Computed values

We ran DFT-PBEsol on the (11-20) facet of BaPdSbO6 (P312) (5.3 Å film) and found that its average distance from each atom to its closest neighbor is 1.968 angstrom, its film thickness t from the outermost nuclear positions is 5.134 angstrom and its closest atom–atom distance is 1.826 angstrom.
We ran DFT-HSE06 on Cu incorporated on the Au sublattice (Cu_Au) in Pd3AuTe8 (C2/m) (1 in 4) and found that its density of states N(E) averaged over approximately EF ± 0.4 eV is 0.396 states/eV per atom.
When the (10-11) facet of Ta6Ru7 (R-3m) (8.7 Å film) is calculated with DFT-HSE06, the work function is 4.1 eV.
When Heusler DyPd2Pb is calculated with DFT-PBEsol, the density of states N(E) averaged over approximately EF ± 0.4 eV is 1.785 states/eV per atom, the spin polarisation in the vicinity of the Fermi level is -72.58 % and the largest local magnetic moment (spin contribution) is 4.651 Bohr magnetons.
We ran DFT-r2SCAN on the (001) facet of 3C-SrIrO3 (8.3 Å film) and found that its surface energy per unit area is 1.4 J/m2.
We ran MS-PBEl on RePtFe2 (C2/m) (remark: not the ground state) and found that its net magnetic moment μ is 0.8 μB/atom.
We ran HISS on TiTaIr2 (P4/mmm) and found that its density of states N(E) averaged over approximately EF ± 0.2 eV is 0.227 states/eV per atom and its mean Fermi velocity ⟨vF⟩ is 7.038 10⁵ m/s.
We ran DFT (LDA) on La2Cu4GeSbP2 (I212121) and found that its theoretical band gap is 0.0 eV.